DFT results

Q: What does HSE06+D3(BJ) give for Mo2S7SeW2 (#156) (-0.75% biaxial strain in the (0001) plane) (remark: without LO-TO splitting)?
A: The highest Γ-point phonon frequency is 505 cm-1.